Relaxed structures from a DFT study of O on As's site next to a vacancy of As in GaAs (F-43m)

They can include metastable forms and reference structures, such as a clean host or a free molecule. Learned potentials proposed many of the starting structures, and made any amorphous part.

A periodic cell (As106Ga108O), relaxed in HSE06:
215
Lattice="0 0 -17.0037 17.0042 0 0 0 -17.0043 0" pbc="T T T"
Ga 8.556 -14.116 -16.992
Ga 0.015 -5.658 -16.996
Ga 14.149 -2.845 -16.992
Ga 16.968 -0.045 -16.959
Ga 2.938 -2.72 -16.692
As 4.183 -12.94 -15.807
As 7.024 -15.566 -15.714
As 1.515 -15.741 -15.61
As 12.749 -15.59 -15.586
As 15.623 -12.804 -15.582
As 9.957 -12.724 -15.57
As 1.42 -9.942 -15.604
As 7.06 -9.939 -15.598
As 12.767 -9.908 -15.578
As 4.241 -7.082 -15.585
As 9.86 -7.052 -15.582
As 15.6 -7.081 -15.578
As 12.727 -4.26 -15.583
As 6.956 -4.136 -15.594
As 15.55 -1.451 -15.553
As 9.909 -1.402 -15.603
As 1.415 -4.259 -15.53
O 3.911 -1.759 -15.245
Ga 5.631 -14.175 -14.267
Ga 2.85 -11.445 -14.292
Ga 5.353 -2.726 -14.279
Ga 2.938 -0.312 -14.284
Ga 8.424 -0.001 -14.259
Ga 0.081 -14.251 -14.199
Ga 11.333 -14.183 -14.163
Ga 14.186 -11.367 -14.173
Ga 8.483 -11.342 -14.175
Ga -0.001 -8.532 -14.171
Ga 5.651 -8.517 -14.18
Ga 11.306 -8.489 -14.178
Ga 14.151 -5.682 -14.169
Ga 8.417 -5.6 -14.182
Ga 11.314 -2.83 -14.175
Ga 14.149 -0.013 -14.16
Ga 2.804 -5.711 -14.137
Ga 16.966 -2.872 -14.132
As 4.257 -15.7 -12.882
As 6.956 -1.41 -12.868
As 9.859 -15.603 -12.8
As 15.607 -15.609 -12.774
As 1.442 -12.788 -12.789
As 7.044 -12.778 -12.797
As 4.229 -9.98 -12.814
As 9.901 -9.92 -12.76
As 7.057 -7.079 -12.766
As 12.733 -7.092 -12.751
As 9.884 -4.24 -12.764
As 12.756 -12.767 -12.749
As 15.589 -9.942 -12.749
As 1.397 -7.125 -12.729
As 4.197 -4.261 -12.743
As 15.554 -4.279 -12.725
As 1.415 -1.474 -12.746
As 12.727 -1.422 -12.745
Ga 5.654 -17.001 -11.353
Ga 2.849 -14.251 -11.415
Ga 8.471 -14.177 -11.367
Ga 5.652 -11.355 -11.363
Ga 8.417 -2.822 -11.405
Ga 11.289 0.001 -11.356
Ga 14.196 -14.182 -11.349
Ga 0.024 -11.363 -11.35
Ga 11.329 -11.338 -11.346
Ga 2.837 -8.548 -11.346
Ga 8.487 -8.494 -11.348
Ga 14.164 -8.513 -11.339
Ga 5.653 -5.67 -11.334
Ga 11.313 -5.663 -11.342
Ga 16.992 -5.688 -11.316
Ga 2.804 -2.867 -11.294
Ga 14.151 -2.836 -11.323
Ga 0.015 -0.009 -11.346
As 12.756 -15.601 -9.952
As 4.242 -12.798 -9.961
As 9.859 -1.422 -9.953
As 1.431 -15.6 -9.931
As 7.07 -15.592 -9.93
As 9.898 -12.757 -9.946
As 15.61 -12.769 -9.92
As 1.427 -9.947 -9.909
As 7.062 -9.919 -9.941
As 12.748 -9.925 -9.922
As 4.236 -7.096 -9.909
As 9.904 -7.082 -9.923
As 15.576 -7.1 -9.905
As 1.397 -4.275 -9.88
As 12.733 -4.253 -9.913
As 7.057 -4.238 -9.926
As 4.241 -1.419 -9.923
As 15.6 -1.427 -9.923
Ga 0.027 -14.181 -8.492
Ga 5.659 -14.177 -8.507
Ga 11.347 -14.166 -8.547
Ga 2.847 -11.374 -8.497
Ga 8.491 -11.325 -8.523
Ga 14.186 -11.338 -8.514
Ga 0.011 -8.509 -8.495
Ga 5.658 -8.521 -8.484
Ga 11.333 -8.497 -8.508
Ga 2.837 -5.659 -8.456
Ga 8.487 -5.657 -8.511
Ga 14.164 -5.666 -8.491
Ga -0.001 -2.834 -8.473
Ga 5.651 -2.825 -8.487
Ga 11.306 -2.827 -8.515
Ga 2.84 0.001 -8.493
Ga 8.48 0 -8.501
Ga 14.182 -0.001 -8.511
As 4.251 -15.585 -7.073
As 9.95 -15.593 -7.127
As 15.604 -15.595 -7.076
As 1.444 -12.776 -7.052
As 7.085 -12.75 -7.102
As 12.753 -12.749 -7.113
As 9.909 -9.908 -7.097
As 15.596 -9.922 -7.083
As 1.427 -7.096 -7.057
As 7.062 -7.064 -7.085
As 12.748 -7.083 -7.079
As 15.589 -4.255 -7.062
As 9.901 -4.244 -7.084
As 1.42 -1.4 -7.063
As 7.06 -1.406 -7.065
As 12.767 -1.427 -7.097
As 4.261 -9.962 -7.042
As 4.229 -4.19 -7.025
Ga 11.36 -17 -5.688
Ga 14.166 -14.167 -5.689
Ga 8.563 -14.14 -5.73
Ga 0.012 -11.34 -5.665
Ga 11.354 -11.315 -5.69
Ga 8.491 -8.482 -5.68
Ga 14.186 -8.49 -5.667
Ga 11.329 -5.658 -5.666
Ga 8.483 -2.829 -5.663
Ga 0.017 -17.003 -5.624
Ga 5.651 -16.99 -5.626
Ga 2.853 -14.195 -5.606
Ga 5.679 -11.402 -5.602
Ga 2.847 -8.507 -5.631
Ga 0.024 -5.655 -5.642
Ga 5.652 -5.641 -5.65
Ga 14.186 -2.831 -5.638
Ga 2.849 -2.713 -5.56
As 7.187 -15.581 -4.334
As 12.767 -15.587 -4.259
As 9.95 -12.731 -4.274
As 15.558 -12.735 -4.27
As 7.085 -9.903 -4.255
As 12.753 -9.892 -4.255
As 9.957 -1.435 -4.28
As 1.426 -15.587 -4.179
As 1.443 -9.952 -4.229
As 9.898 -7.058 -4.248
As 15.61 -7.085 -4.236
As 4.242 -7.043 -4.207
As 12.756 -4.255 -4.237
As 1.442 -4.215 -4.217
As 7.044 -4.207 -4.226
As 15.623 -1.423 -4.2
As 4.317 -12.883 -4.122
As 4.183 -1.197 -4.065
Ga 16.966 -14.145 -2.859
Ga 8.562 -11.275 -2.864
Ga 8.555 -0.013 -2.889
Ga 11.354 -14.158 -2.846
Ga 2.853 -11.399 -2.809
Ga 14.166 -11.315 -2.838
Ga 0.027 -8.513 -2.824
Ga 5.659 -8.497 -2.828
Ga 11.347 -8.458 -2.838
Ga 14.196 -5.656 -2.823
Ga 2.849 -5.59 -2.754
Ga 8.471 -5.638 -2.828
Ga 0.081 -2.805 -2.753
Ga 11.333 -2.841 -2.822
Ga 5.631 -2.737 -2.83
Ga 14.176 0.001 -2.822
Ga 5.89 -14.274 -2.731
Ga 2.851 -16.642 -2.414
As 9.928 -15.568 -1.437
As 15.596 -15.598 -1.407
As 1.426 -12.826 -1.418
As 7.187 -12.671 -1.423
As 12.767 -12.746 -1.418
As 4.251 -9.932 -1.42
As 9.95 -9.878 -1.412
As 15.604 -9.929 -1.41
As 1.431 -7.073 -1.405
As 7.07 -7.075 -1.413
As 12.756 -7.053 -1.403
As 9.859 -4.205 -1.402
As 15.607 -4.23 -1.396
As 12.749 -1.418 -1.414
As 7.023 -1.29 -1.439
As 4.257 -4.123 -1.305
As 1.516 -1.394 -1.264
Ga 5.949 -16.089 -0.915
Ga 2.851 -14.591 -0.364
Ga 11.332 -16.99 -0.015
Ga 14.176 -14.183 -0.002
Ga 0.017 -11.381 -0.002
Ga 5.652 -11.379 -0.014
Ga 11.36 -11.316 -0.004
Ga 2.84 -8.511 -0.001
Ga 8.48 -8.503 0
Ga 14.182 -8.494 0
Ga 5.654 -5.651 -0.004
Ga 11.289 -5.649 -0.001
Ga 8.424 -2.745 0.001

A periodic cell (As106Ga108O, charge -1, net moment 1 μB), relaxed in HSE06:
215
Lattice="0 0 -17.0037 17.0042 0 0 0 -17.0043 0" pbc="T T T"
Ga 14.196 -14.173 -16.997
Ga 0.023 -11.331 -16.955
Ga 11.362 -11.323 -16.998
Ga 2.825 -8.476 -16.974
Ga 8.504 -8.489 -16.996
Ga 14.207 -8.49 -16.974
Ga 5.651 -5.66 -16.984
Ga 11.354 -5.661 -16.985
Ga 2.842 -2.804 -16.969
Ga 14.21 -2.83 -16.955
Ga 2.854 -14.226 -16.944
Ga 0.019 -5.575 -16.919
Ga 0.051 -0.015 -16.939
As 4.378 -1.397 -15.681
As 7.116 -15.557 -15.612
As 12.745 -15.573 -15.596
As 15.626 -12.785 -15.556
As 4.257 -12.726 -15.59
As 9.932 -12.727 -15.586
As 7.077 -9.892 -15.577
As 12.785 -9.917 -15.568
As 9.932 -7.085 -15.573
As 7.109 -4.257 -15.597
As 12.774 -4.246 -15.557
As 9.92 -1.409 -15.6
As 1.519 -15.703 -15.467
As 1.406 -9.854 -15.518
As 15.614 -7.051 -15.547
As 4.214 -7.044 -15.547
As 15.628 -1.411 -15.502
As 1.398 -4.107 -15.449
Ga 8.505 -16.991 -14.178
Ga 14.144 -16.993 -14.176
Ga 0.051 -14.23 -14.151
Ga 11.344 -14.151 -14.168
Ga 5.74 -14.09 -14.199
Ga 2.835 -11.315 -14.158
Ga 8.526 -11.291 -14.168
Ga 14.212 -11.338 -14.152
Ga 5.647 -8.472 -14.157
Ga 11.362 -8.493 -14.155
Ga 8.5 -5.673 -14.161
Ga 5.681 -2.851 -14.193
Ga 11.324 -2.83 -14.172
Ga 14.197 -5.655 -14.121
Ga 2.812 -5.603 -14.105
Ga 3.101 -0.089 -14.076
Ga 0.032 -8.374 -14.039
Ga 16.963 -2.733 -13.877
As 15.628 -15.668 -12.755
As 9.92 -15.569 -12.757
As 4.378 -15.488 -12.768
As 9.914 -4.248 -12.75
As 7.079 -1.396 -12.769
As 12.723 -1.408 -12.757
As 1.426 -12.755 -12.75
As 12.787 -12.763 -12.742
As 7.12 -12.695 -12.746
As 4.226 -9.884 -12.736
As 9.929 -9.886 -12.736
As 15.611 -9.894 -12.73
As 12.763 -7.074 -12.728
As 7.022 -7.022 -12.737
As 4.104 -4.058 -12.74
As 15.58 -4.279 -12.621
As 1.368 -6.864 -12.546
O 0.797 -1.733 -12.431
Ga 2.771 -1.849 -12.315
Ga 2.843 -14.2 -11.362
Ga 8.492 -2.813 -11.353
Ga 16.964 -0.288 -11.432
Ga 5.681 -16.976 -11.314
Ga 11.324 -16.997 -11.335
Ga 14.21 -14.214 -11.335
Ga 8.512 -14.149 -11.336
Ga 0.019 -11.329 -11.325
Ga 5.646 -11.32 -11.333
Ga 11.361 -11.324 -11.329
Ga 8.459 -8.471 -11.338
Ga 14.208 -8.467 -11.312
Ga 2.811 -8.432 -11.325
Ga 11.32 -5.668 -11.32
Ga 5.559 -5.551 -11.346
Ga 14.103 -2.84 -11.325
Ga 0.068 -5.291 -10.861
As 1.399 -15.721 -10.058
As 4.105 -1.425 -10.107
As 7.109 -15.572 -9.908
As 12.774 -15.613 -9.919
As 4.237 -12.766 -9.925
As 15.6 -12.765 -9.929
As 9.939 -12.746 -9.913
As 1.419 -9.899 -9.909
As 7.067 -9.91 -9.915
As 12.776 -9.903 -9.906
As 9.896 -7.085 -9.913
As 15.611 -7.054 -9.863
As 4.214 -7.023 -9.906
As 12.73 -4.278 -9.887
As 7.067 -4.224 -9.941
As 15.58 -1.543 -9.886
As 9.914 -1.415 -9.917
Ga 0.066 -3.303 -8.872
Ga 0.019 -14.25 -8.59
Ga 2.671 -5.585 -8.583
Ga 5.559 -2.82 -8.614
Ga 2.812 -0.06 -8.562
Ga 5.651 -14.185 -8.505
Ga 11.353 -14.185 -8.504
Ga 14.179 -11.352 -8.496
Ga 2.828 -11.339 -8.508
Ga 8.491 -11.339 -8.507
Ga 5.644 -8.468 -8.515
Ga 11.315 -8.515 -8.497
Ga 16.995 -8.511 -8.464
Ga 8.473 -5.656 -8.51
Ga 11.32 -2.845 -8.497
Ga 8.5 -0.004 -8.493
Ga 14.197 -0.044 -8.51
Ga 14.136 -5.717 -8.448
As 1.369 -1.619 -7.302
As 4.214 -15.622 -7.121
As 9.932 -15.597 -7.081
As 15.614 -15.622 -7.115
As 1.409 -12.798 -7.129
As 7.073 -12.761 -7.089
As 12.768 -12.773 -7.078
As 4.244 -9.912 -7.093
As 9.908 -9.934 -7.078
As 15.584 -9.943 -7.063
As 1.414 -7.099 -7.066
As 7.075 -7.081 -7.085
As 4.212 -4.259 -7.144
As 9.896 -4.252 -7.08
As 15.609 -4.303 -7.11
As 7.022 -1.428 -7.144
As 12.763 -1.437 -7.092
As 12.711 -7.116 -7.049
Ga 0.032 -0.127 -5.791
Ga 2.825 -14.195 -5.689
Ga 8.504 -14.173 -5.676
Ga 14.206 -14.195 -5.675
Ga 0.012 -11.369 -5.671
Ga 5.661 -11.331 -5.677
Ga 11.344 -11.347 -5.665
Ga 2.831 -8.513 -5.652
Ga 8.496 -8.499 -5.666
Ga 5.642 -5.651 -5.699
Ga 11.315 -5.668 -5.651
Ga 16.994 -5.701 -5.655
Ga 14.207 -2.853 -5.697
Ga 2.811 -2.84 -5.733
Ga 8.459 -2.827 -5.695
Ga 5.647 -0.008 -5.693
Ga 11.362 -0.01 -5.672
Ga 14.166 -8.518 -5.648
As 1.406 -15.651 -4.312
As 7.077 -15.593 -4.274
As 4.237 -12.756 -4.268
As 9.924 -12.759 -4.25
As 4.244 -7.072 -4.254
As 1.419 -4.256 -4.266
As 7.066 -4.251 -4.256
As 12.775 -4.259 -4.262
As 4.226 -1.43 -4.282
As 9.929 -1.429 -4.28
As 15.611 -1.435 -4.272
As 12.785 -15.601 -4.248
As 15.607 -12.778 -4.237
As 1.417 -9.939 -4.227
As 7.078 -9.917 -4.249
As 12.755 -9.934 -4.231
As 9.908 -7.088 -4.231
As 15.584 -7.103 -4.223
Ga 8.526 -17.001 -2.875
Ga 5.669 -14.159 -2.854
Ga 2.835 -0.007 -2.85
Ga 0.023 -14.215 -2.835
Ga 11.362 -14.171 -2.842
Ga 2.833 -11.36 -2.806
Ga 8.509 -11.329 -2.836
Ga 14.193 -11.344 -2.822
Ga 0.013 -8.495 -2.796
Ga 5.661 -8.489 -2.835
Ga 11.344 -8.5 -2.818
Ga 2.828 -5.657 -2.827
Ga 8.49 -5.659 -2.826
Ga 14.179 -5.669 -2.813
Ga 0.019 -2.84 -2.836
Ga 5.646 -2.832 -2.845
Ga 11.361 -2.836 -2.841
Ga 14.212 -0.013 -2.828
As 7.119 -1.419 -1.47
As 4.257 -15.58 -1.44
As 9.932 -15.583 -1.439
As 15.626 -15.614 -1.38
As 1.432 -12.794 -1.372
As 12.773 -12.756 -1.409
As 7.086 -12.741 -1.424
As 4.237 -9.898 -1.409
As 9.924 -9.915 -1.406
As 15.607 -9.928 -1.388
As 7.073 -7.076 -1.404
As 12.768 -7.088 -1.393
As 1.409 -7.036 -1.368
As 9.939 -4.253 -1.42
As 4.237 -4.24 -1.399
As 15.6 -4.237 -1.401
As 1.426 -1.415 -1.411
As 12.786 -1.423 -1.403
Ga 5.74 -16.97 -0.075
Ga 11.344 -17.002 -0.014
Ga 8.531 -14.148 -0.017
Ga 5.669 -11.312 -0.007
Ga 8.511 -2.83 -0.017
